1. a-InGaZnO₄ at a low density of 5.53 g/cm³, Zn atom (neighbours O at 1.85, 1.90 and 1.93 Å; nearest metal Ga at 3.01 Å; 2.41 Å from the defect) at an O vacancy holding one H (charge 0; as H on metal; the missing O was bonded to 2 In and 1 Zn; nearest metals In at 1.9 Å, In at 2.3 Å, Zn at 2.4 Å, In at 3.2 Å and Zn at 3.3 Å): HSE06 on r2SCAN geometries (remark: not checked against measurements; a learned potential made the glass; the isotropic part lacks core polarization; this form is never the stable one in HSE06) ⁶⁷Zn isotropic hf coupling 2.0 MHz, smallest-magnitude principal value of the ⁶⁷Zn hyperfine tensor 0.5 MHz, intermediate-magnitude principal component of the zinc-67 hyperfine interaction 1.2 MHz, ⁶⁷Zn HFC tensor principal value of greatest magnitude 4.3 MHz
2. In-Ga-Zn oxide (amorphous, 1:2:1 metal atomic ratio), Zn atom (neighbours O at 1.92, 1.95, 2.11 and 2.34 Å; H at 1.78 Å; nearest metal In at 3.22 Å; 1.78 Å from the defect) at interstitial H (charge 0; as H on metal; nearest metals Zn at 1.8 Å, Ga at 2.5 Å, Ga at 2.9 Å, Ga at 3.0 Å and Ga at 3.1 Å): HSE06 on r2SCAN geometries (remark: a learned potential made the glass; the isotropic part lacks core polarization; this form is never the stable one in HSE06) ⁶⁷Zn isotropic hf coupling -11.4 MHz, smallest-magnitude principal value of the ⁶⁷Zn hyperfine tensor 6.8 MHz, intermediate-magnitude principal component of the zinc-67 hyperfine interaction -19.7 MHz, ⁶⁷Zn HFC tensor principal value of greatest magnitude -21.3 MHz
3. amorphous Ga-Zn-O with Ga:Zn = 1:2, Zn atom (neighbours O at 1.92, 1.95, 2.04 and 2.10 Å; nearest metal Zn at 2.86 Å; 4.84 Å from the defect) at an O vacancy (charge +1; the missing O was bonded to 1 Ga and 2 Zn; nearest metals Zn at 1.6 Å, Ga at 1.8 Å, Zn at 2.4 Å, Ga at 3.2 Å and Zn at 3.4 Å): r2SCAN (remark: not checked against measurements; a learned potential made the glass; the isotropic part lacks core polarization; this form is never the stable one in HSE06) ⁶⁷Zn isotropic hf coupling 4.2 MHz, smallest-magnitude principal value of the ⁶⁷Zn hyperfine tensor 3.1 MHz, intermediate-magnitude principal component of the zinc-67 hyperfine interaction 3.8 MHz, ⁶⁷Zn HFC tensor principal value of greatest magnitude 5.8 MHz
4. amorphous In-Zn oxide (In:Zn = 1:2), metal with the most spin at an O vacancy (charge +1): r2SCAN (remark: not checked against measurements; a learned potential made the glass; the isotropic part lacks core polarization; such forms are almost never the stable ones; most sites may ionize in a larger cell) isotropic ⁶⁷Zn hyperfine coupling (mean over 5 sites where that is Zn) 173 MHz, isotropic ⁶⁷Zn hyperfine coupling (lowest of 5 sites where that is Zn) 102 MHz, isotropic ⁶⁷Zn hyperfine coupling (highest of 5 sites where that is Zn) 285 MHz, scatter (1σ) of the isotropic ⁶⁷Zn hyperfine coupling (over 5 sites where that is Zn) 76 MHz